Simulation summary

| Compound | Case | Functional | d(Si–O) for the bond to the leaving group [Å] |
|---|---|---|---|
| intermediate state in Si-O bond cleavage by OH⁻(aq) in SiO2 represented by the cluster Si(OSiH3)2(OCH3)-OSiH3 | 3 further explicit waters, etchant at 1 mol/L, associative path; at this point: adduct | B3LYP-D4/C-PCM | 1.757 |